First-principles data

According to HSE06 hybrid DFT, orthorhombic Al₂TaTi (Cmmm) has a lowest Γ-point phonon frequency excluding acoustic modes (imaginary reported as negative) of 131.7 cm^-1.

According to HSE06 hybrid DFT, monoclinic Ca₂Mg₄STe₅ (C2/m) has a calculated E_g of 1.79 eV.

At the DFT (PBEsol) level, orthorhombic BaO₃Sn₂ (Imma) shows a m_h* (harmonic average over directions) of 0.342 m0.

At the r2SCAN meta-GGA level, monoclinic Li₂S₂ScSe₂Y (P2/m) shows a formation enthalpy of -1.99 eV/atom.

According to EAM (force field), MoCuAl2 (P4/mmm) (remark: doubtful: it relaxed to a cell whose proportions differ from the given one's by over 8%; without LO-TO splitting) has a highest phonon wavenumber at q = 0 (without LO–TO splitting) of 288 cm^-1.

At the MS-B86bl level, monoclinic Au₂P₂SSe₃ (Cm) (remark: doubtful: it includes the strain energy of another functional's geometry) shows a formation enthalpy of 0.04 eV/atom.

According to r2SCAN meta-GGA, GaVO4 (F-43m) (remark: doubtful) has a CBM effective mass of 6.00 m0.

At the r²SCAN+D3(BJ) level, trigonal S₂Se₄Ti₂Zr (P3m1) (cell parameters taken from ZrSn₂S₂Se₄) (remark: without LO-TO splitting) shows a highest phonon wavenumber at q = 0 (without LO–TO splitting) of 315 cm^-1.

According to rMS-RPBEl, AgScSe2 (R-3m) has a volume of 22.4 Å^3/atom.

At the DFT (PBEsol) level, rhombohedral In₂Te (R3̄m) shows a density of states within about 0.2 eV of the Fermi energy of 0.366 states/eV per atom.

At the r2SCAN meta-GGA level, rhombohedral Cu₃Rh₂ (R3̄m) (cell parameters taken from Au₂Cu₃) shows a (ρλ)_avg over directions of 9.854 10⁻¹⁶ Ω m², a resistivity–mean free path product in the basal plane of 10.79 10⁻¹⁶ Ω m² and a ρλ product along [001] of 8.398 10⁻¹⁶ Ω m².

At the SevenNet-0 (machine-learned potential) level, monoclinic LaN₂ (C2/c) shows a formation enthalpy of -0.94 eV/atom.